Calculated properties

- La(H2PO2)3·H2O [No. 2]: r2SCAN+rVV10 electron effective mass 5.80 m_0
- Li5MoO5 [No. 12]: r2SCAN+U atomic volume 9.5 A^3/atom